DFT results

With PET-OMat-S (machine-learned potential), we obtain for Ge5SiN8 [R-3m] a lowest zone-centre optic mode frequency (negative when imaginary) of 147.2 cm^-1.

With SevenNet-l3i5 (machine-learned potential), we obtain for ordered Ge₀.₂₅Si₀.₇₅O₂ [Pmmm] ([001]–[100] shear strain: +1.5%) a lowest zone-centre optic mode frequency (negative when imaginary) of 191.3 cm^-1.

With DFT (PBE), we obtain for ordered Cd₀.₅Zn₀.₅S [P-4m2] (-1.5% (001) biaxial strain) a lowest zone-centre optic mode frequency (negative when imaginary) of 59.49 cm^-1, a one-third of the trace of the high-frequency dielectric tensor of 6.124 and a long-wavelength index of refraction (isotropic average) of 2.475.

Calculations on Ba₃ReH₇ [P6₃/mmc] with PET-OMat-S (machine-learned potential) yield a lowest zone-centre optic mode frequency (negative when imaginary) of -31.39 cm^-1.